Computed values

PBEsol run on CoAgRu (I4mm) finished: volume = 13.4 Å³/atom
PBEsol run on Al3PAsSb (Cm) (remark: doubtful) finished: mean electronic relative permittivity = 10.19